Calculated properties

r2SCAN meta-GGA gives monoclinic OsScCa2O6 (P21/c) (absolute temperature 300 K) a median free path (heat carriers) of 40 nm, a median speed (heat carriers) of 3.5 km/s and a median lifetime (heat carriers) of 10 ps.